First-principles data

bare TiN film surface, (100) orientation, reaction ZnEt* → Zn* + Et* (further dissociation; following ZnEt2 → ZnEt* + Et*; the grafted Zn is bonded to one N of the surface), surface cell area 1.16 nm² / r2SCAN+rVV10 / q<sub>B</sub>(reacting Ti, TS): 1.94 e / q<sub>B</sub>(reacting Zn, TS): 0.08 e / q<sub>B</sub>(reacting C, TS): -0.42 e
clean anatase TiO<sub>2</sub> (001) slab, etch step *TiCl + HCl(g) → *TiCl-Cl + H (on 1 O) (HCl splitting its H-Cl bond; once the site has reacted with 1 HCl), surface unit cell of 1.28 nm² / r2SCAN+rVV10 (remark: the saddle covers only a later part of the step; the surface is metastable, as it has a lower form) / Bader atomic charge of the reacting titanium atom in the transition-state structure: 2.30 e / Bader atomic charge of the reacting oxygen atom in the transition-state structure: -1.14 e / Bader atomic charge of the reacting chlorine atom in the transition-state structure: -0.45 e / Bader atomic charge of the reacting hydrogen atom in the transition-state structure: 0.43 e